Simulation summary

MgY2Te4 (space group P-6m2) (-1% biaxial strain in the (0001) plane) was studied in revPBE, where its calculated smallest valence-to-conduction band gap at the same k-point equals 1.197 eV.